Simulation summary

| Crystal | System | Theory | Remark | Isotropic ²⁹Si hyperfine coupling a [MHz] | Axial ²⁹Si hyperfine coupling b (A∥ = a + 2b) [MHz] |
|---|---|---|---|---|---|
| diamond cubic silicon | molybdenum at an interstitial site (Mo_i), charge +1, spin 1/2, about C3v symmetry, nucleus: Si with 4 Si at 2.36 to 2.37 Å, 5.93 Å from the atom with the most spin, mean of 3 alike | DD-PBE0 on HSE06 geometries | sensitive to the k-mesh; the isotropic part lacks core polarization | -5.51 | -1.27 |
| 4H-silicon carbide | nickel dopant on a silicon site (Ni_Si), 4H polytype, charge -2, spin 1, on the hexagonal site of Si, about C3v symmetry, nucleus: Si with 4 C at 1.83 to 1.91 Å, 3.06 Å from the atom with the most spin, mean of 6 alike | DD-PBE0 on HSE06 geometries | the isotropic part lacks core polarization | -0.75 | 0.33 |